DFT results

At the DFT-r2SCAN level, Al$_3$La$_4$BaSi$_7$ (space group P$\bar{6}$m2, no. 187) shows an energy of formation of -0.64 eV per atom. At the DFT-r2SCAN level, Zn18InZr20N40 (space group P1) shows an energy of formation of -1.09 eV per atom.